DFT results

DFT-r2SCAN predicts that ScVAu4 (P4/mmm) has a unit-cell edge length a of 3.482 Å and a c-axis length of 8.633 Å.
rVV10 predicts that a Bi-for-Sn substitution (Bi_Sn) in Sn2ZrF8 (No. 12) (1 out of 6) has a unit-cell edge length a of 10.56 Å, a lattice parameter b of 7.652 Å, a c-axis length of 5.010 Å, an average distance from the dopant site to its 5 nearest neighbors of 2.489 Å and a change in cell volume per atom of 1.870 %.
DFT-PBEsol predicts that Cd substituting for V in MgV2O5 (Cmcm) (25% Cd) has a unit-cell edge length a of 3.536 Å, a lattice parameter b of 9.873 Å, a c-axis length of 12.65 Å, an avg. dopant–NN distance of 2.009 Å and a change in cell volume per atom of 9.828 %.
DFT-r2SCAN predicts that Pb4SnTe5 (I4/mmm) has a unit-cell edge length a of 4.599 Å, a c-axis length of 32.52 Å, a D_calc of 7.654 g/cm³, an average nearest-neighbour interatomic distance of 3.232 Å and a minimum nearest-neighbour distance of 3.197 Å.
DFT-HSE06 predicts that zinc tantalate (ZnTa2O6) (No. 44) has a unit-cell edge length a of 5.616 Å, a lattice parameter b of 7.486 Å, a c-axis length of 5.162 Å, a D_calc of 8.008 g/cm³, an average nearest-neighbour interatomic distance of 1.937 Å and a minimum nearest-neighbour distance of 1.915 Å.
DFT-r2SCAN gives Zr6CoCl15 (No. 229) a unit-cell edge length a of 10.25 Å.
DFT-r2SCAN predicts that CaY2HfP4 (No. 10) has a unit-cell edge length a of 6.792 Å, a lattice parameter b of 3.940 Å and a c-axis length of 6.877 Å.
DFT-PBEsol predicts that L12 MnPd3 (Pm-3m) has a unit-cell edge length a of 3.853 Å, a D_calc of 10.87 g/cm³, an average nearest-neighbour interatomic distance of 2.724 Å and a minimum nearest-neighbour distance of 2.724 Å.